Calculated properties

Within optB88-vdW//rev-vdW-DF2, the reaction MoOBr2* → MoBr2* + O* on Si-terminated hexagonal MoSi2(10-11) (remark: the same calculation in rev-vdW-DF2 missed its lab check) is found to have a reaction barrier measured from the adsorbed reactant of 1.23 eV.
Within RPBE//rev-vdW-DF2, the reaction (EtCp)* → cyclo[C(CHCH3)CHCHCHCH]* + H* on Si-terminated CoSi2(111) (remark: the barrier may be too low, as DFT didn't follow the whole path) is found to have a reaction barrier measured from the adsorbed reactant of 1.12 eV.
the surface reaction SiCl2N(C(CH3)(NCH3))(CH3)(ads) → Me-amd(ads) + SiCl2(ads) on RhSi(011) (MnP structure, Si termination, b < a < c) (Me-amd: N,N'-dimethylacetamidinate) was studied in optB88-vdW//rev-vdW-DF2 (remark: the same calculation in rev-vdW-DF2 missed its lab check), where its reaction barrier measured from the adsorbed reactant equals 0.58 eV.
SiHF(ads) → SiH(ads) + F(ads) on the Ru(0001) surface was studied in rev-vdW-DF2 (remark: this method missed its lab check; a bond is so stretched that an adsorbate may be little more than its pieces; the barrier may be far too high, as the path may not begin at the reactant's lowest pose), where its reaction barrier measured from the adsorbed reactant equals 1.51 eV.
the reaction HCN* → CN* + H* on Ni/Si-terminated NiSi(111) was studied in rev-vdW-DF2 (remark: this method missed its lab check), where its reaction barrier measured from the adsorbed reactant equals 1.37 eV and its TS energy vs. gas-phase reactant equals -0.76 eV.
Within RPBE//rev-vdW-DF2, the reaction TiCpCl3* → TiCpCl2* + Cl* on Al-terminated Al3Ti(110) is found to have a reaction barrier measured from the adsorbed reactant of 0.58 eV and a TS energy vs. gas-phase reactant of 0.47 eV.
Within optB88-vdW//rev-vdW-DF2, the decomposition of chemisorbed or physisorbed C2H2 to surface-bound CHC and H on Si/Ti-terminated Ti5Si3(0001) (remark: the same calculation in rev-vdW-DF2 missed its lab check; the program warned about an electronic state; its magnetic state may differ from rev-vdW-DF2's; the barrier may be too low, as DFT didn't follow the whole path) is found to have a reaction barrier measured from the adsorbed reactant of 1.12 eV.
the reaction MoH2Cp2* → MoH2(Cp)* + (Cp)* on Mo(110) precovered with 1.1 (Cp) per nm² (supercell area of 1.75 nm²) was studied in rev-vdW-DF2 (remark: this method missed its lab check on clean surfaces' barriers; it may split as it lands; the barrier may be far too high, as the path may not begin at the reactant's lowest pose), where its reaction barrier measured from the adsorbed reactant equals 0.48 eV.
the reaction Ru(chd)(CO)3* → Ru(chd)(CO)2* + CO* on Al-terminated RuAl(100) (chd: 1,3-cyclohexadiene) was studied in rev-vdW-DF2 (remark: this method missed its lab check; an adsorbed state has a lower form, perhaps behind a barrier; DFT didn't follow the whole path), where its reaction barrier measured from the adsorbed reactant equals 0.32 eV.
Within RPBE//rev-vdW-DF2, the elementary step cyclo[CH(O)CHCH2CH2CHCH]* → 1,3-CHD* + O* over Ir(211) (chd: 1,3-cyclohexadiene) is found to have a reaction barrier measured from the adsorbed reactant of 1.18 eV.
Within rev-vdW-DF2, the decomposition of chemisorbed or physisorbed CHCCCHCHC to surface-bound CCHCHCCC and H on Al/Ir-terminated IrAl(110) (remark: this method missed its lab check) is found to have a reaction barrier measured from the adsorbed reactant of 0.90 eV.
the reaction Al(CH3CH(CH2)CH3)(EtCp)* → Al(EtCp)* + CH3CH(CH2)CH3* on Al/Ni-terminated NiAl(110) was studied in optB88-vdW//rev-vdW-DF2 (remark: the same calculation in rev-vdW-DF2 missed its lab check), where its reaction barrier measured from the adsorbed reactant equals 0.39 eV.
Within optB88-vdW//rev-vdW-DF2, the reaction NiCp2* → Ni(cyclo[CCHCHCHCH])(Cp)* + H* on Ni-terminated δ-Ni2Si(100) (axes b < a < c) (remark: the same calculation in rev-vdW-DF2 missed its lab check) is found to have a reaction barrier measured from the adsorbed reactant of 1.02 eV and a TS energy vs. gas-phase reactant of -0.66 eV.
Within optB88-vdW//rev-vdW-DF2, the reaction CH3CNCH3* → CH3NCCH2* + H* on Sc/Si-terminated ScSi(010) (axes c < a < b) (remark: the same calculation in rev-vdW-DF2 missed its lab check; the program warned about an electronic state) is found to have a reaction barrier measured from the adsorbed reactant of 0.76 eV.
the surface reaction Al(C2H5)3_ads → Al(C2H5)2_ads + C2H5_ads at the Al-terminated (001) surface of θ-CuAl2 was studied in r2SCAN+rVV10//rev-vdW-DF2 (remark: the same calculation in rev-vdW-DF2 missed its lab check; the saddle has no imaginary mode on a rigid slab), where its reaction barrier measured from the adsorbed reactant equals 0.05 eV and its TS energy vs. gas-phase reactant equals -1.29 eV.
Within rev-vdW-DF2, the reaction BBB* → B2* + B* on Si-terminated NbSi2(10-12) (remark: this method missed its lab check; the surface itself rearranges; the saddle has no imaginary mode on a rigid slab) is found to have a reaction barrier measured from the adsorbed reactant of 0.40 eV.
the reaction Ti(Cp)* → Ti(cyclo[CCHCHCHCH])* + H* on Si/Ti-terminated C54-TiSi2(131) (axes a < b < c) was studied in RPBE//rev-vdW-DF2, where its reaction barrier measured from the adsorbed reactant equals 1.04 eV.
Mo(C6H6)(NH3)_ads → Mo(NH3)_ads + C6H6_ads on Mo2N(001) (β phase, Mo/N surface termination) was studied in optB88-vdW//rev-vdW-DF2 (remark: the same calculation in rev-vdW-DF2 missed its lab check; close to its periodic image, so may depend on the cell's size), where its reaction barrier measured from the adsorbed reactant equals 0.68 eV.
Within optB88-vdW//rev-vdW-DF2, the surface reaction CH2OH_ads → CH2_ads + OH_ads on NiSi2(111), Si termination (remark: the same calculation in rev-vdW-DF2 missed its lab check) is found to have a reaction barrier measured from the adsorbed reactant of 0.77 eV.
the loss of one N(CH3)2 ligand from Al(N(CH3)2)2I* to form Al(N(CH3)2)I* and N(CH3)2* on aluminum-terminated Al3Ta(110) was studied in RPBE//rev-vdW-DF2, where its reaction barrier measured from the adsorbed reactant equals 0.91 eV and its TS energy vs. gas-phase reactant equals -0.66 eV.
CH(ads) → C(ads) + H(ads) on Ni(111) was studied in rev-vdW-DF2 (remark: this method missed its lab check), where its reaction barrier measured from the adsorbed reactant equals 1.30 eV.
the IrSi(011) surface reaction cyclo[CCH2CHCHCHCH2CH2CH]* → cyclo[CCHCH2CH2CHCHCHCH]* + H* (silicon termination, unit cell with b < a < c) was studied in optB88-vdW//rev-vdW-DF2 (remark: the same calculation in rev-vdW-DF2 missed its lab check), where its reaction barrier measured from the adsorbed reactant equals 0.57 eV.
the elementary step C2H2_ad → 2 CH_ad on Rh(111) with an O precoverage of 11.9 × 10¹⁴ atoms/cm² (supercell area of 1.01 nm²) was studied in RPBE//rev-vdW-DF2 (remark: the layer rearranges into a higher form than its reference, and a lower one may exist), where its reaction barrier measured from the adsorbed reactant equals 1.63 eV and its reverse reaction barrier with respect to separately adsorbed products equals 1.76 eV.
scission of surface-bound CH2CH into surface-bound CH2 and CH on the Al/Co termination of CoAl(110) was studied in optB88-vdW//rev-vdW-DF2 (remark: the same calculation in rev-vdW-DF2 missed its lab check), where its reaction barrier measured from the adsorbed reactant equals 1.25 eV.
Within optB88-vdW//rev-vdW-DF2, WO2Cl(ads) → WO2(ads) + Cl(ads) on the W(110) surface (remark: the same calculation in rev-vdW-DF2 missed its lab check) is found to have a reaction barrier measured from the adsorbed reactant of 0.42 eV.
the surface reaction Rh(cyclo[CCHCHCHCH])(CO)2(ads) → Rh(CO)2(ads) + cyclo[CCHCHCHCH](ads) on RhAl(110) with Al/Rh termination was studied in optB88-vdW//rev-vdW-DF2 (remark: the same calculation in rev-vdW-DF2 missed its lab check; the barrier may be too low, as DFT didn't follow the whole path), where its reaction barrier measured from the adsorbed reactant equals 1.10 eV.
the reaction CH2NH2* → CHNH2* + H* on Cu(111) was studied in r2SCAN+rVV10//rev-vdW-DF2 (remark: the same calculation in rev-vdW-DF2 missed its lab check), where its reaction barrier measured from the adsorbed reactant equals 1.10 eV.
the decomposition of chemisorbed or physisorbed Ti(NH3)Cl2 to surface-bound Ti(NH3)Cl and Cl on N/Ti-terminated TiN(100) was studied in optB88-vdW//rev-vdW-DF2 (remark: the same calculation in rev-vdW-DF2 missed its lab check; the top lies below the separated reactants or products), where its reaction barrier measured from the adsorbed reactant equals 1.08 eV.
Within r2SCAN+rVV10//rev-vdW-DF2, the elementary step SiBrCl3* + * → SiBrCl2* + Cl* on Mo5Si3(110) with Si termination (remark: the same calculation in rev-vdW-DF2 missed its lab check) is found to have a reaction barrier measured from the adsorbed reactant of 0.64 eV and a TS energy vs. gas-phase reactant of 0.17 eV.
Within rev-vdW-DF2, the reaction Ti(CH3NCH2)* → Ti* + CH3NCH2* on Al-terminated γ-TiAl(110) (remark: this method missed its lab check; the surface itself rearranges; a much lower path may exist) is found to have a reaction barrier measured from the adsorbed reactant of 1.69 eV.
the elementary step NH2* + * → NH* + H* on TaSi2(10-12) with Si termination was studied in RPBE//rev-vdW-DF2 (remark: the surface itself rearranges), where its reaction barrier measured from the adsorbed reactant equals 1.45 eV.